Computed values

crystal; space group; system; functional; remark; result
vapor-phase elimination of atomic Cl from CuCl(NH₃) to give Cu(NH₃); -; -; B2GP-PLYP-D3(BJ)//ωB97X-D3(BJ); not checked against measurements; BDE at 0 K 4.99 eV
amorphous 1:1:2 indium-gallium-zinc oxide; -; O atom (bonded to 2 Ga and 2 Zn at 1.81 to 2.44 Å), defect-free, melt-quenched sample 2; r2SCAN; "such values missed their lab check; a learned potential made the glass"; "¹⁷O quadrupole coupling C_Q (eQV_zz/h) -2.85 MHz; quadrupole asymmetry parameter η 0.82"
polar orthorhombic (Pca21) ZrO2 with Gd on 6.25% of the cation sites, Si on 3.12% of the cation sites and compensating vacancies on 1.56% of the O sites; -; stress-free, one quasi-random Zr29Gd2SiO63 cell; r2SCAN; not checked against measurements; "Hill bulk modulus, BH 191 GPa; shear modulus G (VRH) 85 GPa"
rearranged form of amorphous Si3N4 with NH2 and NH, after adsorbing 5.2 HF per nm²; -; reaction HF(g) → HF(surface, split or whole), 1.16 nm² cell; rev-vdW-DF2//r2SCAN+rVV10; "not checked against measurements; a rebuilt layer, which a real surface needn't reach; its edge-sharing tetrahedra may be unusually reactive; one patch of a glass that a learned potential made"; "mean energy of reaction for building up this coverage from zero -1.85 eV; interval-averaged reaction energy (coverage from 3.4/nm² to the current coverage) -1.55 eV"
F–Pt pair (neutral atoms, isolated); -; lowest electronic state found, relative to the separated-atom limit; scalar-relativistic ωB97M-V; "not checked against measurements; lacks spin-orbit coupling, which matters here"; "E_int at R = 1.4 Å 3.699 eV; E_int at R = 1.5 Å 0.044 eV; E_int at R = 1.6 Å -1.957 eV"
C–Si pair (neutral atoms, isolated); -; lowest electronic state found, relative to the separated-atom limit; scalar-relativistic MP2; not checked against measurements; "E_int at R = 0.3 Å 918.7 eV; E_int at R = 0.35 Å 639.8 eV; E_int at R = 0.4 Å 453.9 eV; E_int at R = 0.45 Å 328.1 eV; E_int at R = 0.5 Å 241.9 eV; E_int at R = 0.6 Å 139.3 eV"
a-InGaZnO₄ (cooling rate 270 K/ps); -; "O atom (bonded to 1 Ga and 3 Zn; 2.86 Å from the defect) at an O vacancy holding two H (charge 0; as two H on metals; the missing O was bonded to 3 Zn; nearest metals Zn at 1.6 Å, Zn at 2.1 Å, Zn at 2.3 Å, Zn at 3.1 Å and In at 3.7 Å)"; r2SCAN; "not checked against measurements; a learned potential made the glass; with the core hole its sign may differ"; "initial-state O 1s core-level shift (CLS) from the mean O binding energy in the defect-free film 0.06 eV; initial-state O 1s core-level binding energy shift relative to the same atom in the defect-free structure 0.16 eV"
copper dialuminide; I4/mcm; vacancy-assisted indium migration, substitutional on the Al site, paired with V_Al; RPBE on r2SCAN geometries; "not checked against measurements; activation energies built on it missed their lab check"; "migration barrier within the (110) plane 0.82 eV; Em (3D), upper bound 1.05 eV; highest transition-state energy among the impurity hops, referenced to the ground-state impurity–vacancy complex 0.76 eV"
gaseous 2,2,6,6-tetramethyl-3,5-heptanedione (enol) (Hthd); -; "C atom (bonded to 3 H and C; C-C 1.54 Å; the lower in binding energy of 2 such; one of 3 alike), isolated-molecule calculation"; HSE06 ΔSCF on r2SCAN+rVV10 geometries; -; "C 1s XPS binding energy on the vacuum scale with single-line experimental calibration 290.40 eV; C 1s chemical shift referenced to the carbon atom bonded to 4 H in the free CH₄ molecule -0.44 eV"
TaN(101̄1) surface reaction C₂H₄* → CH₂CH* + H* (ε phase, N-terminated slab); -; -; r2SCAN+rVV10//rev-vdW-DF2; not checked against measurements; surface reaction energy ΔE, each adsorbate in its own cell -0.49 eV
cleavage of CH₂CHCH₂* into CH₂CH* and CH₂* on δ-Ni₂Si(100) terminated by Ni (axis convention b < a < c); -; -; harmonic transition-state theory on RPBE//rev-vdW-DF2; -; "log10 of the forward rate constant in s⁻¹ at 200 °C -1.1; log10 of the forward rate constant in s⁻¹ at 300 °C 1.3; log10 of the forward rate constant in s⁻¹ at 400 °C 2.9; lg(k_rev/s⁻¹) at 300 °C, site-normalised, unit coverages 9.0"
Si0.5Ge0.5(100)-(2×1), with one H on each dimer atom; -; etch step (*Si)2(*SiH)GeF + HF(g) → (*Si)(*SiH)GeF2 + *SiH (HF breaking the Ge-Si back bond), at a site where one Ge atom starts bonded to F at 1.76, Si at 2.40, Si at 2.41, Si at 2.45 Å, 1.22 nm² cell; HSE06-D3(BJ)//r2SCAN+rVV10; "r2SCAN+rVV10 missed its lab check on barriers; one random arrangement of the alloy"; "activation energy from the adsorbed state 1.98 eV; transition state energy with respect to the separated reactants 1.49 eV; backward reaction barrier 1.41 eV"
wurtzite-phase GaN(0001) layer between two iridium (111) contacts held at the same potential; -; single-domain film of 8 cation layers, abrupt interfaces, fcc-Ir coherently strained to the film; LDA on r2SCAN+rVV10 geometries; "the same calculation in HSE06 missed its lab check; in GaN, electron barriers came out too high and hole barriers too low"; "electron barrier Φe at the interface with negative bound polarization charge 0.86 eV; n-type SBH (polarization into the interface) 1.38 eV; hole Schottky barrier height with polarization pointing away from the interface 1.10 eV; p-type Schottky barrier with polarisation pointing towards the interface 0.59 eV"
Ru(0001)-(2×2) with 0.25 ML of O in hcp sites; -; "C atom (bonded to 3 H and N; C-N 1.40 Å; one of 3 alike) of intact adsorbed Al(NMe2)3, surface concentration Γ = 0.99 nm⁻²"; r2SCAN on r2SCAN+rVV10 geometries; -; "Bader charge on C in the ground state 0.44 e; Bader charge on C in the core-hole state, including the charge of the hole -0.71 e; number of electrons gained by the adsorbate on core-hole formation from Bader analysis, which overestimates the charge transfer 0.58"
the aqueous cleavage of the Si-O bond of Si(SiH3)3-OH (a cluster model of silicon) by F⁻; -; 3 further explicit waters, etchant at 1 mol/L, associative path; DLPNO-CCSD(T)/CBS//B3LYP-D4 plus ωB97M-V/SMD solvation; this method missed its lab check; "Gibbs free energy of association of the separated reactants into the reactant complex at 25 °C 21.7 kJ mol⁻¹; ΔG_TS1 relative to the sum of the isolated reactants (Si–F bond making, T = 25 °C) 53.6 kJ mol⁻¹; ΔG(separated reactants → intermediate adduct) at 25 °C 48.8 kJ mol⁻¹; ΔG(separated reactants → TS2) for Si–O bond cleavage with 2 transfers of H at 25 °C 92.2 kJ mol⁻¹; G(product complex) − G(separated reactants) at 25 °C 49.5 kJ mol⁻¹"
rearranged OH-terminated amorphous Al₂O₃ with 1.8 OH/nm² replaced by Br; -; 1.11 nm² slab cell; r2SCAN+rVV10; "a rebuilt layer, which a real surface needn't reach; one patch of a glass that a learned potential made"; modification-induced vacuum level shift, measured against the potential deep inside the slab 1.44 eV
surface-bound SiCl₃N(CH₃)₂ on silicon-terminated Mo₅Si₃(110); -; -; optB88-vdW//rev-vdW-DF2; the same calculation in rev-vdW-DF2 missed its lab check; "E_ads (negative if bound) -0.73 eV; formation energy against CH₄(g), NH₃(g), SiH₄(g), HCl(g) and H₂(g) -1.94 eV"
the aqueous conversion of [Fe(C2H3O2)(OH)(H2O)4]⁺ (octahedral, sextet, ligand bound by 1 carboxyl O) to [Fe(C2H3O2)(OH)(H2O)3]⁺ (octahedral, sextet, ligand bound by 2 carboxyl O); -; "balanced by liquid water; ligand, in any protonation state: acetate"; r2SCAN-D4/SMD//B3LYP-D4 with no outer waters; not checked against measurements; standard-state Gibbs free energy change (25 °C) 0.3 kJ mol⁻¹
H₂S on chlorinated rutile TiO₂(110) (2.6 terminal Cl and 2.6 bridging Cl per nm²); -; molecular adsorption, coverage 0.87 nm⁻²; ωB97M-V//r2SCAN+rVV10; "not checked against measurements; depends on the slab's thickness"; adsorption energy E_ads (negative = exothermic) -0.90 eV
adlayer of MoCp on Mo(111); -; slab cell with a surface area of 1.55 nm²; optB88-vdW//rev-vdW-DF2; not checked against measurements; mean formation energy per adsorbate at 4.5 per nm², against Mo(s), CH₄(g) and H₂(g) 4.47 eV
SiH3(NEt2) adsorbed on fluorinated monoclinic HfO2(-111), with 18.3 F per nm²; -; molecular adsorption, coverage 0.76 nm⁻²; r2SCAN+rVV10; "the surface is metastable, as it has a lower form; a bond of the surface opens"; "net charge of the adsorbed species by Bader partitioning 0.16 e; adsorption-induced vacuum level shift -0.67 eV"
a-InGaO (In:Ga = 1:5); -; "Ga atom (bonded to 4 O; 3.97 Å from the defect) at an O vacancy (charge +2; the missing O was bonded to 1 In and 3 Ga; nearest metals In at 2.0 Å, Ga at 2.2 Å, Ga at 2.4 Å, Ga at 2.8 Å and Ga at 3.3 Å)"; HSE06 on r2SCAN geometries; "such values missed their lab check; a learned potential made the glass; includes a lasting rearrangement of the glass"; ⁷¹Ga quadrupole coupling constant (C_Q) 27.0 MHz
N atom adsorbed on bare RuAl(110); -; at an adsorbate coverage of 1.00 per square nanometre; rev-vdW-DF2; -; closest bonding distance of adsorbate N to surface Ru 1.86 angstrom
amorphous In-Ga-Zn oxide (In:Ga:Zn = 5:1:3); -; "In atom (bonded to 5 O; to 6 O without the defect; 3.02 Å from the defect) at an O vacancy (charge 0; the missing O was bonded to 2 In, 1 Ga and 1 Zn; nearest metals Ga at 1.7 Å, Zn at 1.7 Å, In at 2.5 Å, In at 3.0 Å and Ga at 3.5 Å)"; r2SCAN; "such values missed their lab check, which had only other elements; a learned potential made the glass"; "indium-115 quadrupolar coupling C_Q 390 MHz; quadrupole asymmetry parameter η 0.47"